Calculated properties

PBE+D3(BJ) gives the Ga₆PAs₅(010) surface (space group No. 8) (slab thickness = 18.2 Å) an electron affinity of 4.09 eV.

r2SCAN+rVV10 gives a sheet of BN (space group P-6m2) (1 layer) an electron affinity of 0.86 eV. In the lab, BN (cubic, F-43m) shows an electron affinity of -0.3 eV.